Computed values

- ordered ZnSe0.5S0.5 (space group P-4m2): DFT-r2SCAN enthalpy of formation -0.91 eV atom⁻¹
- B6 Rh9 Tb2 (space group P6/mmm): DFT-r2SCAN bulk modulus 220 GPa
- Cu2 O4 Zn1 (space group I41/amd): r2SCAN+U volume 10.9 Å³ per atom
- Co6 Mo1 Ta1 (space group P-6m2), double counting: fixed, kelvin: 600: r2SCAN+DMFT at 600 K with a fixed double counting magnetic-ion contribution to the states at the poorer edge of the DMFT gap (0 if there is no gap or a wide band sets it) 0.00 %
- Ag2 B1 Ga1 O4 (space group I-4): DFT-HSE06 calculated band gap 2.07 eV
- Cr1 Fe1 O6 Te1 (space group Cmmm): DFT-r2SCAN net magnetic moment μ 0.00 μB per atom
- Na2AgF4 (space group P21/c), (10-2) surface: DFT-r2SCAN E_vac − E_VBM 6.25 eV
- Cu3 Ir1 (space group Pnma): DFT-r2SCAN net magnetic moment μ 0.00 μB per atom
- Cu2 O15 V6 (space group P-1): DFT-r2SCAN volume 11.6 Å³ per atom
- Sb4Te3Se3 (space group R3m): DFT-HSE06 calculated Eg (direct) 0.35 eV
- Cu3Co3Te2O12 (space group I213): r2SCAN+U maximum on-site magnetic moment 2.59 Bohr magnetons, Js 0.16 T, ferromagnetic stabilization energy relative to the lowest competing magnetic order -9 meV per magnetic atom
- (110)-oriented Cl2 Li1 O4 Sb3 surface (space group Amm2): DFT-r2SCAN surface formation energy 0.41 J/m^2
- N1 Sn1 Ti3 (space group P4/mmm): DFT-PBEsol bulk modulus 167 GPa
- Fe1 O6 Sb2 (space group P42/mnm): DFT-r2SCAN G 97 GPa, Young's modulus (Y) 250 GPa
- B2 C6 Ca1 (space group Cmmm): DFT-r2SCAN enthalpy of formation -0.22 eV atom⁻¹
- Hg1 O6 Pt3 (space group Cmmm): AFQMC on cohesion (with the RPA's size correction) E_coh (AFQMC) 4.04 eV atom⁻¹, correlation share of E_coh 68 %
- B2 Li2 S5 (space group Cmcm): the RPA on formation and cohesion (on r2SCAN's orbitals) RPA atomization energy per atom 3.93 eV atom⁻¹, ACFDT-RPA formation energy -0.85 eV atom⁻¹
- La3 Si4 Th3 (space group Amm2): DFT-r2SCAN mass per unit volume 7.62 g/cm3, formation energy ΔEcp relative to the most competing phases 31 meV per atom, energy of cohesion 5.50 eV atom⁻¹, DOS at EF 0.87 per eV per atom
- Bi4 Ge1 Te7 (space group P-3m1): r2SCAN+rVV10 enthalpy of formation -0.23 eV atom⁻¹; vs measured: formation enthalpy = -191 kJ/mol, or -0.165 eV/atom
- Ti3O5 (space group C2/m): r2SCAN+U G 58 GPa, Young's modulus (Y) 153 GPa
- Cu2 O3 Sr1 (space group Cmmm), double counting: following, bands: pbesol, kelvin: 600: PBEsol+DMFT at 600 K with no U on the anions, paramagnetic energy gap from paramagnetic DMFT 0.0 eV, DMFT quasiparticle mass enhancement m*/mb 1.08, DMFT Sommerfeld coefficient Cel/T per formula unit 4.4 mJ/(mol K²), largest screened local moment along one axis from paramagnetic DMFT 0.06 Bohr magnetons, maximum DMFT instantaneous local moment √⟨m_z²⟩ 0.61 Bohr magnetons
- Mn3W(PO4)6 (space group R3): r2SCAN+U G 57 GPa, Young's modulus (Y) 136 GPa
- C16H15N3 (space group P-1): r2SCAN+D4 mass per unit volume 1.37 g/cm3, formation energy ΔEcp relative to the most competing phases 171 meV per atom
- BSe2 (space group P21/c): G0W0 from r2SCAN offset of the lowest direct bandgap above the fundamental bandgap in one-shot GW before excitonic corrections 0.07 eV
- ordered ZnGe0.5Si0.5As2 (space group I-4): DFT-HSE06 calculated Eg (direct) 1.52 eV
- (110)-oriented magnesium thiochromite surface (space group Fd-3m): r2SCAN+rVV10 (remark: may be polar) surface formation energy 1.21 J/m^2
- Ag1 Te2 Y1 (space group P-421m): DFT-HSE06 calculated Eg (direct) 1.50 eV
- yttrium disulfide (space group P21/c): r2SCANh calculated band gap 1.21 eV
- HfZr4N5 (space group I4/m): DFT-r2SCAN bulk modulus 267 GPa
- Sr2PbO4-type cadmium stannate: derived from DFT (r2SCAN) Eg (r2SCAN starting point of G0W0) 1.13 eV
- Ca1 H6 La1 Li1 (space group P3): DFT-HSE06 calculated Eg (direct) 4.13 eV
- La12 Ni6 Pb1 (space group Im-3): DFT-r2SCAN G 6 GPa, Young's modulus (Y) 17 GPa